Simulation summary

Task: estimate the r2SCAN result for monoclinic InBiSb₂Se₂Te₄ (space group Pm, No. 6) (remark: doubtful: it includes the strain energy of another functional's geometry).
Answer: alloy formation enthalpy from the Pm parent compounds BiSbSeTe₂ and InSbSeTe₂ 2.872 meV atom⁻¹